Simulation summary

Calculations on the elementary step cyclo[CH(O)CHCH2CH2CHCH]* → cyclo[CH(O)CHCH2CHCHCH]* + H* on the Rh(211) surface with rev-vdW-DF2 (remark: not checked against measurements) yield a surface reaction energy ΔE, each adsorbate in its own cell of -0.55 eV.